Computed values

polar orthorhombic (Pca21) ZrO2 with Ce on 6.25% of the cation sites, with the dopants filling adjacent cation planes in turn, normal to the polar phase's c axis, stress-free, Zr30Ce2O64 cell, uniform polarization reversal with oxygen crossing the cation planes, through Pbcm / DFT-r2SCAN (remark: not checked against measurements) / ferroelectric switching barrier: 140.0 meV per formula unit / energy difference between the reversed and initial states at fixed dopant positions: 0.0 meV per formula unit / P$_{sp}$ (half the switching charge along c): 69.8 μC cm⁻²
N on O's site in amorphous In-Ga oxide (In:Ga = 1:5), at an O site originally bonded to Ga at 1.83 Å, Ga at 1.95 Å, Ga at 1.95 Å / DFT-HSE06 (remark: a learned potential made the glass; not checked against measurements, and a related check on crystals missed; one site in one model) / charge-state transition level (+/−) referenced to the VBM: 2.37 eV
Al/Ni-terminated NiAl(110) with adsorbed CH$_3$N(CH$_2$)CH$_3$ / optB88-vdW//rev-vdW-DF2 (remark: the same calculation in rev-vdW-DF2 missed its lab check) / formation energy relative to CH$_4$(g), NH$_3$(g) and H$_2$(g): 2.35 eV
Cu (space group Fm-3m), pair of substitutional chlorine (replacing copper) and interstitial oxygen atoms, 108-site supercell / DFT-r2SCAN (remark: not checked against measurements; only an order of magnitude, with no vibrational entropy) / base-10 logarithm of the mass-action constant for pair formation at 100 °C (dilute solution, concentrations per host atom): 8.0 / base-10 logarithm of the mass-action constant for pair formation at 400 °C (dilute solution, concentrations per host atom): 4.9
a regular Si-Si bond with added O near the interface of SiO2 on Si(001) (model 3), 1.6 Å into the Si from interface 1 / HISS (remark: one site in one model; a metastable level in HSE06; the defect moves or rebonds away from this site; the same calculation in HSE06 missed its lab check) / E$_t$ − E$_v$ (+2/+1), Si: 0.55 eV
a-HfO$_2$/a-Al$_2$O$_3$ stack, Hf atom (bonded to 4 O at 1.94 to 2.11 Å; 2.0 Å from the defect's centre; 0.7 Å into the amorphous HfO2 from the interface) at an O vacancy (charge 0; 1.0 Å into the amorphous Al2O3 from the interface) in a stack / DFT-HSE06 (remark: one small model of the interface) / ground-state IAO charge of Hf: 1.46 e
a-InGaZnO (In:Ga:Zn = 4:2:3) with one O atom replaced by N, charge 0, with N bonded to Ga at 1.92 Å, Zn at 2.07 Å, Zn at 2.13 Å, In at 2.30 Å / DFT-r2SCAN (remark: a learned potential made the glass) / net atomic charge of that N from Bader analysis: -1.24 e
pseudomorphic In$_{0.5}$Ga$_{0.5}$As layer on an InP(001) substrate, In atom (bonded to 2 P at 2.55 Å and 2 As at 2.62 Å; 0.8 Å into the InP from the interface) in a stack / r2SCAN ΔSCF on HSE06 geometries (remark: atoms' shifts narrowly missed their lab check; one small model of the interface; the alloy is an ordered stand-in; includes this model's interface dipole) / indium 3d binding energy minus its average over the interior of the In$_{0.5}$Ga$_{0.5}$As: 0.07 eV
W$_2$C (space group P-31m), Ru interstitial defect / RPBE on r2SCAN geometries (remark: not checked against measurements) / solution energy of Ru relative to bulk Ru: 5.00 eV
gaseous GaMe2(tBu)⁺, doublet, cation of: (tert-butyl)dimethylgallium / ωB97X-D3(BJ) / Hirshfeld charge on Ga: 0.64 e / Hirshfeld partial charge on each Me ligand: -0.02 e / t-butyl Hirshfeld charge: 0.40 e / Hirshfeld atomic spin population of gallium: 0.15 / Hirshfeld spin population of each methyl group bound to the central atom: 0.05 / Hirshfeld spin population on the tert-butyl ligand: 0.76
Cu + Ba system (two neutral atoms in free space), lowest electronic state found, spin-unrestricted / scalar-relativistic r2SCAN / N↑ − N↓ at 1.3 Å separation: 1 / N↑ − N↓ at 1.4 Å separation: 1 / N↑ − N↓ at 1.5 Å separation: 1 / N↑ − N↓ at 1.6 Å separation: 1 / N↑ − N↓ at 1.8 Å separation: 1 / N↑ − N↓ at 2 Å separation: 1
BiMe3 adsorbed on hydroxylated α-Al2O3(0001), with 15.3 bridging OH per nm², coverage 0.73 per nm², intact / RPBE-D3//r2SCAN+rVV10 (remark: not checked against measurements) / adsorption energy (negative if bound): -0.59 eV
gas-phase dissociative ionization e⁻ + AlMe2(O2CH) → AlMe2 + O2CH⁺ (rearranged) + 2 e⁻ / B2GP-PLYP-D3(BJ)//ωB97X-D3(BJ) (remark: not checked against measurements) / thermochemical reaction threshold ΔE(0 K): 13.49 eV
PF$_3$ adsorbed on Co/Si-terminated CoSi(100), 1.17 nm² cell / optB88-vdW//rev-vdW-DF2 (remark: not checked against measurements; at best metastable in rev-vdW-DF2; a forced packing, past saturation) / average chemisorption or physisorption energy per adsorbate at 6.0 per nm², negative if bound: -1.32 eV
silanol-terminated SiO$_2$(101) in the α-cristobalite structure, α$_{OH}$ = 4.9 OH/nm² (single silanols only), reaction O-Zr(NMe2)3* + NH3 → O-Zr(NH2)(NMe2)2* + HNMe2 (co-reactant's ligand exchange; following O-H* + Zr(NMe2)4 → O-Zr(NMe2)3* + HNMe2; the grafted Zr is bonded to one O and one OH of the surface), 1.63 nm² cell / ωB97M-V//r2SCAN+rVV10 (remark: r2SCAN+rVV10 missed its lab check on barriers; a barrierless path may exist; a lower path may exist) / transition-state energy relative to the adsorbed state: 1.20 eV / transition-state energy relative to the separated reactants: 0.43 eV
aqueous-phase scission of the germanium–silicon bond in Ge(SiH$_3$)$_3$-SiH$_3$ (a molecular model for SiGe) by the OH⁻ ion, 3 further explicit waters, etchant at 1 mol/L, direct path with no adduct / r2SCAN-D4/SMD//B3LYP-D4 (remark: this method missed its lab check; in ωB97M-V/SMD it lies below a neighboring minimum, so is no barrier from that side) / free energy of TS1 (forming Ge-O, breaking Ge-Si) relative to isolated reactants at 25 °C: 122.5 kJ mol⁻¹